Computed values

Task: estimate the PBEsol on r²SCAN geometries result for La_Nb substitutional defect in amorphous NbN (mean value over the sites sampled) (remark: not checked against measurements; a learned potential made the glass; some hops differ from the host atom's; sites were chosen for an easy hop of the host's atom).
Answer: solute–vacancy binding energy for an adjacent Nb vacancy (positive = attraction) 1.09 eV